DFT results

ωB97M-V//ωB97X-D3(BJ) predicts that the reaction TiCl2(OH)2(g) + e⁻ → TiCl2(OH)⁺(g) + OH(g) + 2e⁻ (remark: not checked against measurements) has a minimum energy thermochemically required for the reaction at 0 K of 12.88 eV.
B2GP-PLYP-D3(BJ)//ωB97X-D3(BJ) gives the gas-phase dissociative electron attachment e⁻ + AlMe2(StBu) → AlMe(StBu)⁻ + CH3 (remark: not checked against measurements) a minimum energy thermochemically required for the reaction at 0 K of 2.06 eV.
CCSD(T)//ωB97X-D3(BJ) gives the gas-phase ion-pair formation e⁻ + InH(OiPr) → InH⁻ + OiPr⁺ (rearranged) + e⁻ (remark: not checked against measurements) a minimum energy thermochemically required for the reaction at 0 K of 7.31 eV.
ωB97M-V//ωB97X-D3(BJ) predicts that the gas-phase ion-pair formation e⁻ + Si(NMe2)2(OMe) → Si(NMe2)(OMe)⁺ + NMe2⁻ + e⁻ (remark: not checked against measurements) has a minimum energy thermochemically required for the reaction at 0 K of 9.38 eV.
PBE0-D3(BJ)//ωB97X-D3(BJ) gives the electron-induced heterolytic cleavage GaCl2I → GaCl2⁺ + I⁻ in the gas phase (remark: not checked against measurements) a minimum energy thermochemically required for the reaction at 0 K of 8.11 eV.
B2GP-PLYP-D3(BJ)//ωB97X-D3(BJ) gives the gas-phase dissociative electron attachment e⁻ + Ru(EtCp)Et(CO)2 → RuEt(CO)2 + EtCp⁻ (remark: not checked against measurements) a minimum energy thermochemically required for the reaction at 0 K of 2.44 eV.
r2SCAN-D4//ωB97X-D3(BJ) predicts that the electron-induced heterolytic cleavage SiH3F → SiH2F⁺ + H⁻ in the gas phase (remark: not checked against measurements) has a minimum energy thermochemically required for the reaction at 0 K of 11.38 eV.
r2SCAN-D4//ωB97X-D3(BJ) gives the gas-phase dissociative ionization e⁻ + SnMe3(SMe) → SnMe3 + SMe⁺ + 2 e⁻ (remark: not checked against measurements) a minimum energy thermochemically required for the reaction at 0 K of 12.01 eV.
PBE0-D3(BJ)//ωB97X-D3(BJ) predicts that the gas-phase dissociative ionization e⁻ + SiCl2(OMe2) → SiCl2 + Me2O⁺ + 2 e⁻ (remark: not checked against measurements) has a minimum energy thermochemically required for the reaction at 0 K of 10.25 eV.
CCSD(T)//ωB97X-D3(BJ) predicts that gas-phase negative ion formation via e⁻ + GaH2F → GaH2 + F⁻ (remark: not checked against measurements) has a minimum energy thermochemically required for the reaction at 0 K of 2.40 eV.
ωB97M-V//ωB97X-D3(BJ) predicts that the gas-phase dissociative electron attachment e⁻ + GeMe2(OMe)2 → GeMe(OMe)2⁻ + CH3 (remark: not checked against measurements) has a minimum energy thermochemically required for the reaction at 0 K of 1.41 eV.
r2SCAN-D4//ωB97X-D3(BJ) predicts that the gas-phase dissociative ionization e⁻ + RhCl(CO)2 → Rh(CO)2 + Cl⁺ + 2 e⁻ (remark: not checked against measurements) has a minimum energy thermochemically required for the reaction at 0 K of 16.85 eV.
PBE0-D3(BJ)//ωB97X-D3(BJ) predicts that the gas-phase dissociative ionization e⁻ + Si(vinyl)Cl → Si(vinyl) + Cl⁺ + 2 e⁻ (remark: not checked against measurements) has a minimum energy thermochemically required for the reaction at 0 K of 17.43 eV.
PBE0-D3(BJ)//ωB97X-D3(BJ) predicts that the gas-phase dissociative ionization e⁻ + RuHF → RuH⁺ + F + 2 e⁻ (remark: not checked against measurements; a ground state's spin is unsure) has a minimum energy thermochemically required for the reaction at 0 K of 12.57 eV.
ωB97M-V//ωB97X-D3(BJ) gives the gas-phase ion-pair formation e⁻ + BH2(vinyl) → BH2⁺ + C2H3⁻ + e⁻ (remark: not checked against measurements) a minimum energy thermochemically required for the reaction at 0 K of 12.52 eV.
r2SCAN-D4//ωB97X-D3(BJ) gives the gas-phase dissociative ionization e⁻ + ZrCpH → ZrH + Cp⁺ + 2 e⁻ (remark: not checked against measurements; a ground state's spin is unsure) a minimum energy thermochemically required for the reaction at 0 K of 12.66 eV.
CCSD(T)//ωB97X-D3(BJ) gives the gas-phase ion-pair formation e⁻ + Ge(NMe2) → Ge⁺ + NMe2⁻ + e⁻ (remark: not checked against measurements) a minimum energy thermochemically required for the reaction at 0 K of 10.52 eV.
PBE0-D3(BJ)//ωB97X-D3(BJ) predicts that the gas-phase ion-pair formation e⁻ + Hf(NMe2) → Hf⁺ + NMe2⁻ + e⁻ (remark: not checked against measurements; an atom's spin-orbit lowering may be too small) has a minimum energy thermochemically required for the reaction at 0 K of 10.06 eV.
r2SCAN-D4//ωB97X-D3(BJ) gives the gas-phase dissociative electron attachment e⁻ + ReO2(OMe) → ReO2⁻ + OCH3 (remark: not checked against measurements) a minimum energy thermochemically required for the reaction at 0 K of 2.43 eV.
CCSD(T)//ωB97X-D3(BJ) gives gas-phase negative ion formation via e⁻ + HfFCl3 → HfFCl2 + Cl⁻ (remark: not checked against measurements) a minimum energy thermochemically required for the reaction at 0 K of 1.70 eV.
r2SCAN-D4//ωB97X-D3(BJ) gives e + RuOCl4 → Cl + RuOCl3+ + 2e (dissociative ionization, gas phase) (remark: not checked against measurements) a minimum energy thermochemically required for the reaction at 0 K of 11.08 eV.
r2SCAN-D4//ωB97X-D3(BJ) predicts that the gas-phase DEA channel Mo(CO)2 + e⁻ → Mo(CO)⁻ + CO (remark: not checked against measurements; a ground state's spin is unsure) has a minimum energy thermochemically required for the reaction at 0 K of 1.25 eV.
ωB97M-V//ωB97X-D3(BJ) gives the gas-phase dissociative ionization e⁻ + V(NEtMe)4 → V(NEtMe)3 + NEtMe⁺ (rearranged) + 2 e⁻ (remark: not checked against measurements) a minimum energy thermochemically required for the reaction at 0 K of 7.96 eV.
r2SCAN-D4//ωB97X-D3(BJ) gives the gas-phase dissociative electron attachment e⁻ + NEt2 → NEt + C2H5⁻ (parent molecule: diethylaminyl radical) (remark: not checked against measurements) a minimum energy thermochemically required for the reaction at 0 K of 3.36 eV.
ωB97M-V//ωB97X-D3(BJ) gives the gas-phase dissociative ionization e⁻ + GaMe2(AsH3) → GaMe(AsH3)⁺ + CH3 + 2 e⁻ (remark: not checked against measurements) a minimum energy thermochemically required for the reaction at 0 K of 8.54 eV.
PBE0-D3(BJ)//ωB97X-D3(BJ) gives the gas-phase dissociative ionization e⁻ + GeMeI → GeMe⁺ + I + 2 e⁻ (remark: not checked against measurements) a minimum energy thermochemically required for the reaction at 0 K of 9.97 eV.
B2GP-PLYP-D3(BJ)//ωB97X-D3(BJ) gives the gas-phase EI fragmentation pathway BH(NH3) + e⁻ → B(NH3) + H⁺ + 2e⁻ (remark: not checked against measurements; a ground state's spin is unsure) a minimum energy thermochemically required for the reaction at 0 K of 17.12 eV.
B2GP-PLYP-D3(BJ)//ωB97X-D3(BJ) predicts that the gas-phase dissociative electron attachment e⁻ + CH3CO → CH2=C=O + H⁻ (parent molecule: acetyl radical) (remark: not checked against measurements) has a minimum energy thermochemically required for the reaction at 0 K of 1.24 eV.
ωB97M-V//ωB97X-D3(BJ) gives the gas-phase dissociative ionization e⁻ + AlMe(OH)2 → AlMe(OH)⁺ + OH + 2 e⁻ (remark: not checked against measurements) a minimum energy thermochemically required for the reaction at 0 K of 12.04 eV.
PBE0-D3(BJ)//ωB97X-D3(BJ) gives the gas-phase ion-pair formation e⁻ + InMe(NEtMe) → InMe⁻ + NEtMe⁺ (rearranged) + e⁻ (remark: not checked against measurements) a minimum energy thermochemically required for the reaction at 0 K of 6.08 eV.
CCSD(T)//ωB97X-D3(BJ) gives the gas-phase dissociative electron attachment e⁻ + Si(SiMe3)Cl2 → Si(SiMe3)Cl + Cl⁻ (remark: not checked against measurements) a minimum energy thermochemically required for the reaction at 0 K of 0.13 eV.
PBE0-D3(BJ)//ωB97X-D3(BJ) predicts that the gas-phase dissociative ionization e⁻ + SnMe(vinyl) → Sn(vinyl)⁺ + CH3 + 2 e⁻ (remark: not checked against measurements) has a minimum energy thermochemically required for the reaction at 0 K of 9.06 eV.